Computed values

- chlorine-assisted abstraction BH3* + Cl* → BH2* + HCl* on Mo(321) precovered with 7.2 Cl per nm², periodic surface cell of 1.11 square nanometres: rev-vdW-DF2 (remark: the layer rearranges into a higher form than its reference, and a lower one may exist) B-H distance in the transition state (breaking bond) 1.94 Å, H-Cl distance in the transition state (forming bond) 1.37 Å, magnitude of the transition state's imaginary frequency (rigid slab) 135 cm-1, net Bader charge on the adsorbate in the transition state -0.91 e, zero-point correction to the forward barrier -0.12 eV